Simulation summary

PBE+D3(BJ) run on CdHg2Zn3Se3S3 (Cm), 1 + 1 superlattice (remark: doubtful: it includes the strain energy of another functional's geometry) finished: formation energy from the elements = -0.51 eV atom⁻¹
SevenNet-l3i5 (machine-learned potential) run on W4GeSi7 (Imm2) finished: formation energy from the elements = -0.30 eV atom⁻¹